Calculated properties

Compound  Space group  Case  Method  Remark  Result
Ag2Ca4GaZn (11-20)  R-3m, no. 166  thickness t = 7.7 Å  HSE06 hybrid DFT  -  work function 3.17 eV
Co2Ge2PdPt  P4mm, no. 99  aluminum replacing germanium (next to 4 Co, 1 Pd and 4 Pt), site fraction 1/8  PET-OMat-S (machine-learned potential)  -  substitution energy -0.45 eV
RhV7  Im-3m, no. 229  neutral vanadium vacancy (next to 2 Rh and 6 V), 32-atom cell, Rh-rich growth conditions  GGA-PBEsol  -  formation energy 2.77 eV
Cu5NiPt2  P-4m2, no. 115  -  HSE12s  doubtful: the cells may be in different spin or electronic states, so their differences needn't come from the stated change  density of states within about 0.4 eV of the Fermi level 0.323 states/eV per atom
F6RaW (11-20)  R-3m, no. 166  thickness t = 7.6 Å  HSE06 hybrid DFT  -  calculated band gap 1.52 eV
CsRbPdSe2  Imm2  neutral Rb vacancy, 35-atom cell, from the pure elements  GGA-PBEsol  -  formation energy 2.11 eV
BeP2  C2/c, no. 15  cobalt replacing phosphorus (site 1 of 5), site fraction 1/48  r2SCAN+rVV10  doubtful: it includes the strain energy of another functional's geometry  substitution energy 2.79 eV
Pb6S5 (1 1 0)  C2/m, no. 12  thickness t = 17.6 Å  HSE03  doubtful: it includes the strain energy of another functional's geometry  surface energy 0.25 J/m²
CsIn3  F222, no. 22  gallium replacing indium (6-fold site), site fraction 1/18  HSE06 hybrid DFT  -  substitution energy 0.21 eV
Pd3Si4  C2/m, no. 12  -  r2SCAN meta-GGA  -  reflectance at 589 nm 51.63 %; refractive index at 589 nm 3.216; extinction coefficient at 589 nm 2.970; extinction coefficient at 193 nm 2.102
AgSnTe3Y  P2_1/m, no. 11  neutral yttrium antisite on the silver site, 24 atoms per supercell, pure elements as reference  BLYP  doubtful: it includes the strain energy of another functional's geometry  formation energy -0.73 eV
HfNZr2 (11-20)  R-3m, no. 166  thickness t = 9.6 Å  HSE06 hybrid DFT  -  work function 3.05 eV
cubic O3Re  -  sulfur replacing oxygen, site fraction 1/24  AM05  -  density of states within about 0.4 eV of the Fermi level 0.264 states/eV per atom
La5O12Si2  C2/m, no. 12  -  MACE-MPA-0 (machine-learned potential)  -  bulk modulus 129 GPa
SeTeTlY (11-20)  P-6m2, no. 187  thickness t = 8.4 Å  mBEEF  -  ionization energy 4.92 eV
Ag2GeHgS2Se2 (1 1 0)  Fmm2, no. 42  thickness t = 11.5 Å  r2SCAN meta-GGA  -  surface energy 0.42 J/m²
MgPd2Y  P4/mmm, no. 123  -  PET-OMat-S (machine-learned potential)  -  elastic constant C44 33.85 GPa; Poisson's ratio (Hill average) 0.348; longitudinal speed of sound in a polycrystal 4.165 km/s; transverse speed of sound in a polycrystal 2.011 km/s; elastic Debye temperature 251.7 K
Ti4Co3Ni  Amm2  -  r2SCAN meta-GGA  -  formation energy -0.31 eV per atom
As4Ba3Ca3P2  R32, no. 155  -  r2SCAN meta-GGA  -  hole mass (harmonic mean over directions) 0.709 m_e; shear modulus (Hill average) 26.30 GPa; Young's modulus (Hill average) 65.71 GPa; energy of mixing from BaCaAs2 and BaCaP2 in the P-6m2 structure 7.728 meV/atom; Poisson's ratio (Hill average) 0.249; longitudinal speed of sound in a polycrystal 4.425 km/s
O4VW  I4_1md, no. 109  -  GGA-PBEsol  -  bulk modulus 260 GPa
Ag3Bi8Ca4  P-4m2, no. 115  neutral bismuth antisite on the silver site (site 2 of 3), 30 atoms per supercell, pure elements as reference  r2SCAN meta-GGA  doubtful  formation energy 0.44 eV
Hf4Ru5Y  P4/mmm, no. 123  -  PET-OMAD-S (machine-learned potential)  -  lowest optical phonon at the zone centre (negative if imaginary) 43.52 cm⁻¹
Fe2KLaO6  P4/mmm, no. 123  neutral potassium vacancy, supercell size: 40 atoms  r2SCAN meta-GGA  -  density of states within about 0.4 eV of the Fermi level 0.153 states/eV per atom; spin polarisation near the Fermi level 30.81 %; net spin moment of the cell 30.98 μB; largest spin moment on one atom 3.238 μB
P2RuSc6  P-62m, no. 189  -  GGA-PBEsol  without LO-TO splitting  highest zone-center phonon 298 cm⁻¹